DFT results

Calculations on Ac₂SiI₂ (#164) with rev-vdW-DF2 yield a bulk modulus of 22 GPa.